Simulation summary

Crystal	Symmetry	Functional	Average volume per atom [Å^3/atom]
orthorhombic BeCdSe2	Pmc2_1	PET-OMat-S (machine-learned potential)	23
Y2BiSbO8	Cmmm	HSE06	14